DFT results

1. the reaction Ru(CH2CHCH2)2(cod)* → Ru(CH2CHCH2)(cod)* + CH2CHCH2* on Ru(0001) precovered with 10.1 H per nm², 1.59 nm² cell, cod: 1,5-cyclooctadiene: optB88-vdW//rev-vdW-DF2 (remark: the same calculation in rev-vdW-DF2 missed its lab check on clean surfaces' barriers; the search may have missed a lower arrangement of the layer; any barrier to entering the layer is left out) energy of the transition state relative to the gas-phase reactant -0.62 eV
2. bond-breaking step Mo(CH2CHCHCH2)3* → Mo(CH2CHCHCH2)2(CH2CHCCH2)* + hydrogen adatom on molybdenum (110) with a preadsorbed CH2CHCHCH2 density of 1.7 nm⁻², 1.75 nm² surface supercell: RPBE//rev-vdW-DF2 (remark: any barrier to entering the layer is left out) energy of the transition state relative to the gas-phase reactant 0.63 eV
3. reaction Rh(MeCp)(chd)* → Rh(MeCp)* + chd* on Rh(211) precovered with 7.3 CO per nm², 1.78 nm² cell, chd: 1,3-cyclohexadiene: RPBE//rev-vdW-DF2 (remark: the saddle has no imaginary mode on a rigid slab; the layer rearranges into a higher form than its reference, and a lower one may exist; the saddle is mainly another motion than the bond's breaking) energy of the transition state relative to the gas-phase reactant 3.69 eV